Computed values

At the r²SCAN level, crystalline InAlP<sub>2</sub> (P-4m2) with 3.4×10²⁰ cm⁻³ of Si impurities at 3.12% In-site occupancy (chemically ordered alloy, ordered neutral dopants, lattice constants fixed at pristine r2SCAN values, dopant site symmetry -42m) (remark: not checked against measurements) shows a ⟨d<sub>NN</sub>⟩ around Si of 2.318 Å, an off-site displacement of the silicon atom of 0.00 Å and an average nearest-neighbor distance of the replaced atom in the undoped crystal of 2.538 Å.